First-principles data

An isolated sheet of Se₄TeZr [P2/m] (1 layer) was studied in HSE06+D3, where its electron affinity equals 4.5 eV. A (311)-oriented surface of CaF₂ [Fm3̄m] (9.8 Å film) was studied in LDA, where its electron affinity equals 1.8 eV. A (100)-oriented surface of CuFSeSr [P4/nmm] (4.0 Å film) was studied in r2SCAN, where its electron affinity equals 2.7 eV. A (100)-oriented surface of BrF₂K₃ [Immm] (8.5 Å film) was studied in r2SCAN, where its electron affinity equals 0.9 eV. A neutral Te-on-Se antisite (site 2 of 2) in a sheet of Mo4S5Se2Te (36-atom cell) was studied in r2SCAN+rVV10 (remark: doubtful), where its electron affinity equals 3.8 eV. A sheet of Hf4SSe6Te [Cm] (2 layers) was studied in vdW-DF2, where its electron affinity equals 5.2 eV. A (110)-oriented surface of CaSnSr [F4̄3m] (13.6 Å film) was studied in PBEsol, where its electron affinity equals 3.0 eV. A sheet of Cu2MoSe4 [I-42m] (2 layers) was studied in rVV10, where its electron affinity equals 4.5 eV. An isolated sheet of PtS₂ [Pbca] (4 layers) was studied in SCAN+rVV10, where its electron affinity equals 3.9 eV. Within HSE06, a (112̄0)-oriented surface of Na₂O₂Sr [P3̄m1] (11.2 Å film) is found to have an electron affinity of 1.3 eV. A (100)-oriented surface of CoNiP₂Sr [I4̄m2] (3.8 Å film) was studied in HSEsol (remark: doubtful), where its electron affinity equals 4.5 eV. Within r2SCAN, a (110)-oriented surface of CdO₂Sn [P2₁/m] (8.3 Å film) is found to have an electron affinity of 3.5 eV.